First-principles data

At the DFT-PBEsol level, the (11$\bar{2}$0) facet of Zr$_2$N$_2$Te (P6$_3$/mmc, #194) (3.7 Å thick layer) shows an ionization energy of 5.45 eV.
At the hybrid DFT (HSE06) level, a neutral missing La atom in La$_2$Pt$_2$Au (P4/mbm, #127) (30-atom cell, μ$_i$ = μ$_i$(pure element)) (remark: doubtful: it includes the strain energy of another functional's geometry) shows a formation energy of 3.89 eV.
According to EAM (force field), Au$_5$Al (P$\bar{6}$2m, #189) has an elastic constant C44 of 19.49 GPa, a Poisson's ratio (Hill average) of 0.412, a longitudinal speed of sound in a polycrystal of 3.299 km/s, a transverse speed of sound in a polycrystal of 1.273 km/s and an elastic Debye temperature of 166.9 K.
At the PET-OMat-S (machine-learned potential) level, the (11$\bar{2}$0) facet of ordered LaTe$_{0.75}$S$_{0.25}$ (R$\bar{3}$m, #166) (10.9 Å thick layer) shows a surface energy of 0.70 J/m².
According to DFT (r2SCAN), a La dopant on a Gd site in GdH$_2$O$_2$Cl (P2$_1$/m, #11) (1 out of 4) has a substitution energy of -0.29 eV.
At the DFT-PBEsol level, La$_3$Ga$_6$Si$_5$Ge (R3, #146) shows a formation energy of -0.40 eV per atom.
According to HISS, a (10-10) film of TaCrAlC (about 8 Å thick (on the ordered crystal's own axes), with Ti for the outermost Al) has a density of states within about 0.2 eV of the Fermi level of 0.239 states/eV per atom, a spin polarisation near the Fermi level of 24.93 % and a largest spin moment on one atom of 3.027 μB.
According to EV93, Gd2S3-type yttrium oxide has a computed smallest direct gap of 3.132 eV. Measurements on Y2O3 (Ia-3) find a band gap of 5.6 eV (approximate).